Calculated properties

SCAN gives trigonal Ga3BN3P [P3m1] (remark: doubtful: it includes the strain energy of another functional's geometry) a ΔE_f of -0.57 eV/atom.
vdW-DF2 predicts that MgSn2 [R-3m] has a ΔE_f of -0.01 eV/atom.
HSE06 predicts that orthorhombic Ti3Ge2Si4 [C222] has a ΔE_f of -0.50 eV/atom.
PET-MAD-S 1.6 (machine-learned potential) predicts that orthorhombic Pt2YCa [Amm2] has a ΔE_f of -1.15 eV/atom.
r2SCAN gives tetragonal Sn4Re [I4/mmm] a ΔE_f of 0.26 eV/atom.
LDA predicts that Mn3ZnS2Te2 [R3m] (remark: not the ground state; doubtful: it includes the strain energy of another functional's geometry) has a ΔE_f of -0.21 eV/atom.
r2SCAN predicts that rhombohedral Mn3Mo2Si [R-3m] has a ΔE_f of -0.15 eV/atom.
PBEsol gives trigonal Hg4Mg2Se5Te [P3m1] a ΔE_f of -0.50 eV/atom.
OFR2 predicts that rhombohedral SnInCu2Sb2 [R3m] (remark: doubtful: it relaxed to a cell whose proportions differ from the given one's by over 8%) has a ΔE_f of 0.06 eV/atom.
PBEsol predicts that trigonal PdNa2F6 [P-3m1] has a ΔE_f of -1.99 eV/atom.
optB86b-vdW gives hexagonal Pd3Ti3GeSi2 [P-62m] a ΔE_f of -0.76 eV/atom.
SevenNet-0 (machine-learned potential) predicts that In6Al2O [Fm-3m] has a ΔE_f of -0.03 eV/atom.
BEEF-vdW gives MoSi2-type PdTi2 [I4/mmm] a ΔE_f of -0.42 eV/atom.
r2SCAN+D3(BJ) gives orthorhombic As4Se3O4 [Amm2] (remark: doubtful: it includes the strain energy of another functional's geometry) a ΔE_f of -0.38 eV/atom.
r2SCAN-L predicts that triclinic Ga6N2P2SbAs [P1] (remark: doubtful: it includes the strain energy of another functional's geometry) has a ΔE_f of -0.27 eV/atom.
vdW-DF-C09 gives NbRuIrMo [Pmmm] a ΔE_f of -0.24 eV/atom.
PBEsol gives tetragonal Sr4AsBiO [I4mm] a ΔE_f of -1.60 eV/atom.
MS-PBEl predicts that monoclinic Al3Mo2 [C2/m] has a ΔE_f of -0.18 eV/atom.
LDA predicts that InAl3P2Bi2 [Cmm2] (remark: doubtful: it includes the strain energy of another functional's geometry) has a ΔE_f of -0.12 eV/atom.
LDA gives tetragonal TiBa2S2Te2 [I4/mmm] a ΔE_f of -1.86 eV/atom.
r2SCAN gives Ga2AlSb3 [Cmc21] a ΔE_f of -0.23 eV/atom.
SevenNet-l3i5 (machine-learned potential) predicts that monoclinic PbCaKRbO4 [P2/m] has a ΔE_f of -1.64 eV/atom.
LDA predicts that CoWF6 [R-3] (remark: doubtful: it includes the strain energy of another functional's geometry) has a ΔE_f of -2.31 eV/atom.
PET-MAD-S 1.6 (machine-learned potential) gives orthorhombic Cu3Ag2Mo3 [Amm2] a ΔE_f of 0.46 eV/atom.